Computed values

monoclinic As2Te3, ε_[001] = -3%, uniaxial
functional: SevenNet-l3i5+D3(BJ) (machine-learned potential)
lowest zone-center optical phonon frequency (negative if imaginary): 36.88 cm^-1

SnSi3O8 [C2/m]
functional: rigid-ion Morse (force field)
volume per atom: 9.2 Å³ per atom

CNb2 [P-3m1]
functional: PET-MAD-S 1.6 (machine-learned potential)
volume per atom: 14.2 Å³ per atom

NbCu2 [Immm]
functional: PET-OMat-S (machine-learned potential)
remark: doubtful: it relaxed to a cell whose proportions differ from the given one's by over 8%
volume per atom: 14.0 Å³ per atom

Ta3NbMo2C6 [P3m1]
functional: HISS
calculated band gap Eg: 0.00 eV

Ir2Au [I4/mmm]
functional: OFR2
calculated band gap Eg: 0.00 eV

Ti3Si [Pm-3n]
functional: r²SCAN
remark: without LO-TO splitting
highest phonon wavenumber at q = 0 (without LO–TO splitting): 337 cm^-1

Zr3Se2SH3Cl3 [Cm]
functional: DFT-LDA
mh* (harmonic average over directions): 0.734 m₀

BaPdSi2Ge [Fmm2]
functional: PET-OMat-S (machine-learned potential)
volume per atom: 21.0 Å³ per atom

ordered Cs0.75Rb1.25S [Pm]
functional: PET-OMAD-S (machine-learned potential)
remark: without LO-TO splitting
highest phonon wavenumber at q = 0 (without LO–TO splitting): 191 cm^-1

Fe2Co4AlGaC2 [I4/mmm]
functional: r²SCAN+rVV10
calculated band gap Eg: 0.00 eV

KRhF6 [R-3]
functional: mBEEF
E_f: -2.05 eV atom⁻¹

CdZn3Se3Te [R3m]
functional: HSE
calculated band gap Eg: 1.75 eV

CdSnGeZnO4 [Pm], +4.5% [010]/[001] shear strain
functional: optB86b-vdW
calculated smallest direct gap: 0.731 eV

LiTaIrAl [F-43m], (001) in-plane biaxial strain of +4.5%, no out-of-plane cell relaxation
functional: r²SCAN
calculated band gap Eg: 0.61 eV

Mg3Pt2Au [P4/mmm]
functional: PET-OMAD-S (machine-learned potential)
volume per atom: 15.9 Å³ per atom

zircon-type ScVO4 [I4_1/amd], pressure: 6 GPa
functional: r²SCAN
lowest zone-center optical phonon frequency (negative if imaginary): 68.40 cm^-1
mean electronic dielectric constant ε∞: 4.700
directionally averaged long-wavelength refractive index: 2.168
double refraction (ne − no): 0.181

CaZrPbO5 [P-1]
functional: GGA-PBEsol
remark: without LO-TO splitting
highest phonon wavenumber at q = 0 (without LO–TO splitting): 686 cm^-1

CsBr [R3m]
functional: MS2
remark: doubtful: it includes the strain energy of another functional's geometry
ΔE relative to the CsCl-type structure: 7.46 meV/atom

Sc3O [P6_3/mcm]
functional: SevenNet-0 (machine-learned potential)
remark: without LO-TO splitting
highest phonon wavenumber at q = 0 (without LO–TO splitting): 480 cm^-1

LaHI2 [R3m]
functional: SCAN
remark: doubtful: it includes the strain energy of another functional's geometry
E_f: -1.62 eV atom⁻¹

Pd2Ag2Ga [Fmmm]
functional: r²SCAN
volume per atom: 15.6 Å³ per atom

MgV2O6 [Amm2]
functional: GGA-PBEsol
lowest zone-center optical phonon frequency (negative if imaginary): 61.81 cm^-1

CsLi2As [R-3m]
functional: HSE
calculated smallest direct gap: 1.202 eV

CaSc2HfO6 [R-3]
functional: r²SCAN
volume per atom: 14.0 Å³ per atom

Hg4S2SeTe [I-42m]
functional: r²SCAN
E_f: -0.21 eV atom⁻¹

PbSbO2I [P2_1/m]
functional: r²SCAN+rVV10
electron band mass: 0.79 m₀

Sc2N [P6_3mc]
functional: r²SCAN
lattice parameter a: 3.225 Å
c: 10.70 Å
ρ: 3.581 g cm⁻³
mean NN distance: 2.218 Å

Ti2IrAg [P4/mmm], on the lattice of Sc2IrAg
functional: HSE
D(E) averaged from about 0.2 eV below to about 0.2 eV above EF: 0.443 states/eV per atom
average band velocity magnitude at EF: 2.523 10⁵ m/s

LuLaC2 [R-3m]
functional: MS0
D(E) averaged from about 0.2 eV below to about 0.2 eV above EF: 1.164 states/eV per atom

TaTi2Mo3 [P4/mmm]
functional: MS-B86bl
E_f: -0.06 eV atom⁻¹

Y2TiMoO8 [I-4]
functional: GGA-PBEsol
electron band mass: 2.70 m₀